crystal, case, functional, remark, E_des(etch product) [eV]
fluorinated β-Ga2O3(010) with 11.6 F/nm², "reaction Ga(NH3)* + 3 F* → Ga vacancy + GaF3(NH3)(g) at a top Ga atom (originally bonded to 3 F and 2 O), simulation cell with a 1.37 nm² cross-section parallel to the surface", ωB97M-V//r²SCAN+rVV10, "not checked against measurements; the surface is metastable, as it has a lower form", 5.36
clean w-ZnO(10-10), "reaction ZnCl2(NH3)2* + 2 H* (on O) → Zn vacancy holding 2 H + ZnCl2(NH3)2(g) at a top Zn atom (originally bonded to 3 O), simulation cell with a 1.34 nm² cross-section parallel to the surface", ωB97M-V//r²SCAN+rVV10, not checked against measurements; a state may be metastable, 3.68
defective α-AlF3(01-12) surface with one AlF3 added as an ad-unit, "reaction Al(NH3)2* + 3 F* → AlF3(NH3)2(g) at the added Al atom (originally bonded to 5 F), simulation cell with a 1.92 nm² cross-section parallel to the surface", RPBE//r²SCAN+rVV10, not checked against measurements; a state may be metastable, 1.70
amorphous Al2O3 (7.2 F nm⁻²), "reaction Al(NMe2)3* → Al vacancy + Al(NMe2)3(g) at a top Al atom (originally bonded to 2 O and 2 F), simulation cell with a 1.11 nm² cross-section parallel to the surface", HSE06-D3(BJ)//r²SCAN+rVV10, "not checked against measurements; a state may be metastable; one patch of a glass that a learned potential made; the surface is metastable, as it has a lower form", 3.16
HfF4 (100) surface, "reaction HfH3* + F* → Hf vacancy + HfH3F(g) at a top Hf atom (originally bonded to 6 F), simulation cell with a 1.52 nm² cross-section parallel to the surface", HSE06-D3(BJ)//r²SCAN+rVV10, not checked against measurements, 3.62